Simulation summary

DFT-HSE06 gives the potassium ammonozincate (001) surface (P-1) (H termination above H, from the bulk band edges) an electron affinity of 1.29 eV.

DFT-r2SCAN predicts that the IrCoSr3O6 (01-12) surface (R-3c) (half a plane of SrCo termination above O, from the bulk band edges) has an ionization potential of 2.74 eV.

DFT-r2SCAN predicts that a defect pair of O-site N and a Li interstitial (N_O–Li_i) in monoclinic hafnium(IV) oxide (remark: N_O–Li_i(+5) may not be converged) has a transition level above valence band (+5/+3) of 0.48 eV.

DFT-HSE06 gives the CuC2NH2Br (11-1) surface (P-1) (Cu termination above NH, from the bulk band edges) an electron affinity of 3.66 eV.

DD-RSH-CAM gives Ge on As's site in Mg3As2 (Ia-3) (site 8a at 0 0 0) a transition level above valence band (+1/0) of 0.30 eV, a transition level below conduction band (+1/0) of 2.02 eV, a transition level above valence band (0/-1) of 0.92 eV and a transition level below conduction band (0/-1) of 1.41 eV.

r2SCAN+rVV10 with HSE06 band edges gives Cd-site Y (Y_Cd) in InCd2AgS4 (I-42m) (in the growth that favours it most) a formation energy with Fermi level at valence band top (charge +1) of 0.15 eV and a formation energy with Fermi level at valence band top (charge 0) of 1.89 eV.

DFT-r2SCAN predicts that the copper(II) orthoarsenate (100) surface (P-1) (half a plane of Cu termination above O, O, Cu, O and As) has a surface energy of 0.65 J/m².

r2SCAN with HSE06 band edges predicts that an O self-interstitial (O_i) in Fr3LuP2O8 (P-3m1) has a zero phonon line (hole capture at charge -1) of 3.38 eV, a relaxation energy (hole capture at charge -1) of 2.87 eV, a mean phonon energy (hole capture at charge -1) of 27 meV, a lower bound on the Huang Rhys factor (hole capture at charge -1) of 106.5 and a classical barrier to nonradiative capture (hole capture at charge -1) of 0.02 eV.